Calculated properties

Calculations on a vanadium-on-zirconium substitution (8-fold site) in hexagonal Zr₅Ga₃ [No. 193] (sublattice concentration 1/20) with DFT (PBEsol) yield an energy of substitution of 0.48 eV.

With DFT (PBEsol), we obtain for the Hf_Ti defect in monoclinic Ba₂TiO₄ (sublattice concentration 1/4) (remark: doubtful: two programs disagree under PBEsol) an energy of substitution of 0.34 eV.

Calculations on Li substituting for Hg (next to 2 Se and 2 Te) in Cd2Hg4Se3Te3 [Cm] (1 in 12) with SevenNet-0 (machine-learned potential) yield an energy of substitution of -1.34 eV.

With vdW-DF2, we obtain for the Ti_Ta defect in M'-GdTaO₄ (sublattice concentration 1/4) (remark: doubtful: it includes the strain energy of another functional's geometry) an energy of substitution of 2.18 eV.

Calculations on the Te_P defect in triclinic BaIr₈P₄ [No. 2] (sublattice concentration 1/8) with hybrid DFT (HSE06) yield an energy of substitution of 2.42 eV.

With hybrid DFT (HSE06), we obtain for the Zr_Mo defect in monoclinic MoB [No. 15] (sublattice concentration 1/14) an energy of substitution of -0.61 eV.

With DFT (r2SCAN), we obtain for the Mg_Be defect in tetragonal Li₂BeSiTe₄ [No. 82] (sublattice concentration 1/4) an energy of substitution of -1.04 eV.

With DFT (PBEsol), we obtain for Sn substituting for Al in MoPd6Al [P4/mmm] (1 in 4) an energy of substitution of 0.77 eV.

With DFT (PBEsol), we obtain for the Fe_Ni defect in trigonal NiAgCu₂Al₆ [No. 156] (sublattice concentration 1/4) an energy of substitution of 0.04 eV.

Calculations on Ta substituting for Zr (next to 4 Al, 4 Pd and 4 Zr) in Zr3Pd2Al [P4/mmm] (1 in 12) with r2SCAN+SOC (remark: doubtful: it includes the strain energy of another functional's geometry) yield an energy of substitution of 0.82 eV.

With hybrid DFT (HSE06), we obtain for W substituting for Nb in HfNb2C3 [P-3m1] (1 in 8) (remark: doubtful: the cell isn't fully relaxed) an energy of substitution of 1.74 eV.

With DFT (r2SCAN), we obtain for the Lu_Y defect (6-fold site) in orthorhombic Y₃RuO₇ [No. 20] (sublattice concentration 1/12) (remark: not the ground state) an energy of substitution of 0.32 eV.

Calculations on the Cs_Ba defect in hexagonal BaPd₅ [No. 191] (sublattice concentration 1/6) with optB88-vdW (remark: doubtful: it includes the strain energy of another functional's geometry) yield an energy of substitution of 2.91 eV.

Calculations on the W_Hf defect in rhombohedral Hf₂NbMo₃ [No. 166] (sublattice concentration 1/8) with DFT (PBEsol) yield an energy of substitution of 1.29 eV.

With MACE-MPA-0 (machine-learned potential), we obtain for S substituting for As (site 1 of 2) in Ga3NPAs [Cm] (1 in 6) an energy of substitution of -0.69 eV.

With PBEsol+D3(BJ), we obtain for the Si_As defect (next to 3 Se) in triclinic As₂SSe₂ [No. 2] (sublattice concentration 1/12) (remark: doubtful: it includes the strain energy of another functional's geometry) an energy of substitution of -0.25 eV.

Calculations on the Mg_Ti defect in orthorhombic TiWSi [No. 62] (sublattice concentration 1/8) with DFT (r2SCAN) yield an energy of substitution of 1.89 eV.

Calculations on the Sb_Te defect (site 3 of 3) in 1T'-TaTe₂ (sublattice concentration 1/18) with r2SCAN+SOC (remark: doubtful: it includes the strain energy of another functional's geometry) yield an energy of substitution of 0.98 eV.

With r2SCAN+rVV10, we obtain for the Fe_Co defect in trigonal CoSi₄ [No. 152] (sublattice concentration 1/6) an energy of substitution of 0.26 eV.

With DFT (r2SCAN), we obtain for Cl substituting for I (3-fold site) in SrI2 [Pbca] (1 in 16) an energy of substitution of -0.86 eV.

Calculations on the Si_P defect in monoclinic In₅P₂As₃ [No. 5] (sublattice concentration 1/6) with hybrid DFT (HSE06) (remark: doubtful: it includes the strain energy of another functional's geometry) yield an energy of substitution of 2.06 eV.

Calculations on the Ni_Cr defect in quaternary Heusler CrFeCoGa (sublattice concentration 1/8) with DFT (PBEsol) yield an energy of substitution of 0.18 eV.

With DFT (r2SCAN), we obtain for Fe substituting for Cu in Pt7Cu2 [P-31m] (1 in 6) an energy of substitution of -0.68 eV.

Calculations on the Si_P defect (site 3 of 3) in triclinic In₅AlP₃As₃ [No. 1] (sublattice concentration 1/6) with DFT (PBEsol) yield an energy of substitution of 1.71 eV.

With DFT (r2SCAN), we obtain for the Pb_Ge defect in monoclinic LaPtGeSi [No. 11] (sublattice concentration 1/8) an energy of substitution of 0.92 eV.

Calculations on the O_N defect in tetragonal HfMoN [No. 129] (sublattice concentration 1/8) with DFT (r2SCAN) yield an energy of substitution of -1.70 eV.

With r2SCAN+D3(BJ), we obtain for the Hg_Ag defect in triclinic AgCN₄H₄ [No. 2] (sublattice concentration 1/4) an energy of substitution of 0.91 eV.

With MACE-MPA-0 (machine-learned potential), we obtain for the Al_Ga defect (7-fold site) in monoclinic Y₃Cu₂Ga₇ [No. 12] (sublattice concentration 1/21) an energy of substitution of -0.06 eV.

Calculations on Ir substituting for Pt (site 1 of 3) in BaPt2P3 [P21/c] (1 in 8) with DFT (r2SCAN) yield an energy of substitution of 0.79 eV.

With DFT (PBEsol), we obtain for the Ru_Ge defect in tetragonal GeS₂ [No. 122] (sublattice concentration 1/10) an energy of substitution of 1.63 eV.

Calculations on Sn substituting for Ga (6-fold site) in Y3Cu2Ga9 [C2/m] (1 in 18) with DFT (PBEsol) yield an energy of substitution of 0.43 eV.

With optB88-vdW, we obtain for Zr substituting for La in La2IrIn8 [Cmmm] (1 in 6) (remark: doubtful: it includes the strain energy of another functional's geometry) an energy of substitution of 1.47 eV.